DFT results

With SevenNet-0 (machine-learned potential), we obtain for CdHgZnS3 (P3m1) (-2.4% biaxial strain in the (0001) plane) an atomic volume of 23.7 Å³/atom.